Calculated properties

- α-cristobalite SiO2(101) with 4.9 single silanols per nm², band of the bend of OH bonded to Si (mixed with the Si-O stretch of OH bonded to Si; the 3rd highest in wavenumber of 3 such; one mode per cell) at the reacting site after the step O-H* + SiMe2(NMe2)2 → O-SiMe(NMe2)2* + CH4, 1.6 nm² cell: rev-vdW-DF2 (remark: not checked against measurements; the product may have lower forms) absolute IR intensity A per cell (E-field perpendicular to the surface) 110 km/mol
- clean Si(111)-(2×2) adatom surface, band of the bend of SiH bonded to three Si (2 modes per cell) at the reacting site after the step AsH3(g) → AsH2* + H* (at an adatom and the nearest rest atom (bare Si and bare Si)), computational cell 1.5 nm² in area: rev-vdW-DF2 (remark: not checked against measurements; the product may have lower forms) absolute IR intensity A per cell (E-field perpendicular to the surface) 0.0 km/mol
- θ-TaN(0001), with a full layer of NH in the places of the next N, band of the antisymmetric Ta-N stretch of NH bonded to three Ta (mixed with the skeletal bend at NH bonded to three Ta; the higher in wavenumber of 2 such; 7 modes per cell), 0.9 nm² cell: PBEsol (remark: not checked against measurements; this method's intensities are noisy here, and weak ones by twofold or more; an idealized termination) absolute IR intensity A per cell (E-field perpendicular to the surface) 0.0 km/mol
- a-InGaZnO4 with 6.9 surface OH sites per nm², band of the C-H stretch of CH bonded to two C and O (one mode per cell) at the reacting site after the step O-AlMe(OiPr)* + H2O → O-Al(OH)(OiPr)* + CH4 (earlier: AlMe2(OiPr) monomer binds at O-H and loses Me as CH4), computational cell 1.2 nm² in area: rev-vdW-DF2 (remark: not checked against measurements; one small patch, and a learned potential made the glass; the product may have lower forms) absolute IR intensity A per cell (E-field perpendicular to the surface) 0.2 km/mol